{"compound": "Ga12Ir3Co", "space_group": "Amm2", "method": "PBEsol", "calculated density [g/cm³]": 9.055, "mean distance to the closest neighbouring atom [Å]": 2.417, "a [Å]": 6.569, "cell length b [Å]": 9.045, "cell length c [Å]": 9.088, "mean separation ⟨d⟩ between iridium and its 8 closest neighbors [Å]": 2.519}
{"compound": "RuNi3Si8", "space_group": "Pm-3m", "method": "PBEsol", "calculated density [g/cm³]": 5.170, "mean distance to the closest neighbouring atom [Å]": 2.347, "a [Å]": 5.442, "mean separation ⟨d⟩ between nickel and its 8 closest neighbors [Å]": 2.343, "mean separation ⟨d⟩ between ruthenium and its 8 closest neighbors [Å]": 2.400}
{"compound": "VNb5N6", "space_group": "P-6", "method": "r2SCAN", "calculated density [g/cm³]": 7.480, "mean distance to the closest neighbouring atom [Å]": 2.070, "a [Å]": 5.179, "cell length c [Å]": 5.730, "mean separation ⟨d⟩ between niobium and its 3 closest neighbors [Å]": 2.106}
{"compound": "ordered Si0.125Ge0.875", "space_group": "P-43m", "method": "r2SCAN", "calculated density [g/cm³]": 4.943, "mean distance to the closest neighbouring atom [Å]": 2.433, "a [Å]": 5.649, "mean separation ⟨d⟩ between silicon and its 4 closest neighbors [Å]": 2.420, "mean separation ⟨d⟩ between germanium and its 4 closest neighbors [Å]": 2.450}
{"compound": "Ti3AgCuTeP6O24", "space_group": "R3", "method": "r2SCAN", "calculated density [g/cm³]": 3.599, "mean distance to the closest neighbouring atom [Å]": 1.626, "a [Å]": 8.611, "cell length c [Å]": 21.83, "mean separation ⟨d⟩ between copper and its 6 closest neighbors [Å]": 2.419, "mean separation ⟨d⟩ between silver and its 6 closest neighbors [Å]": 2.525}
{"compound": "HfZrSn2Se8", "space_group": "C2", "method": "PBEsol", "calculated density [g/cm³]": 5.227, "mean distance to the closest neighbouring atom [Å]": 2.530, "a [Å]": 8.154, "cell length b [Å]": 10.88, "cell length c [Å]": 8.156, "β (conventional cell) [degrees]": 90.01}
{"compound": "SnHf3O8", "space_group": "I-42m", "method": "PBE", "calculated density [g/cm³]": 9.377, "mean distance to the closest neighbouring atom [Å]": 2.046, "a [Å]": 5.109, "cell length c [Å]": 10.62, "mean separation ⟨d⟩ between hafnium and its 4 closest neighbors [Å]": 2.095, "mean separation ⟨d⟩ between tin and its 4 closest neighbors [Å]": 1.997}
{"compound": "SnPb3Te4", "space_group": "P4/mmm", "method": "PBE", "calculated density [g/cm³]": 7.456, "mean distance to the closest neighbouring atom [Å]": 3.248, "a [Å]": 4.614, "cell length c [Å]": 13.08, "mean separation ⟨d⟩ between tellurium and its 6 closest neighbors [Å]": 3.265}
{"compound": "Ga2In2AsN3", "space_group": "Pm", "method": "PBEsol", "calculated density [g/cm³]": 6.407, "mean distance to the closest neighbouring atom [Å]": 2.086, "a [Å]": 5.923, "cell length b [Å]": 3.411, "cell length c [Å]": 6.240, "β (conventional cell) [degrees]": 92.23}
{"compound": "AlBiTiScO6", "space_group": "R3", "method": "PBEsol", "calculated density [g/cm³]": 6.246, "mean distance to the closest neighbouring atom [Å]": 1.979, "a [Å]": 5.380, "cell length c [Å]": 13.51, "mean separation ⟨d⟩ between scandium and its 6 closest neighbors [Å]": 2.127, "mean separation ⟨d⟩ between titanium and its 6 closest neighbors [Å]": 2.027}
{"compound": "TiZrSi2O8", "space_group": "P-4m2", "method": "PBEsol", "calculated density [g/cm³]": 2.036, "mean distance to the closest neighbouring atom [Å]": 1.668, "a [Å]": 5.704, "cell length c [Å]": 8.103, "mean separation ⟨d⟩ between titanium and its 4 closest neighbors [Å]": 1.805, "mean separation ⟨d⟩ between zirconium and its 4 closest neighbors [Å]": 1.937}
{"compound": "Ga5AlAs4Sb2", "space_group": "P1", "method": "r2SCAN", "calculated density [g/cm³]": 5.147, "mean distance to the closest neighbouring atom [Å]": 2.485, "a [Å]": 7.132, "cell length b [Å]": 7.133, "cell length c [Å]": 7.133, "mean separation ⟨d⟩ between aluminum and its 4 closest neighbors [Å]": 2.520}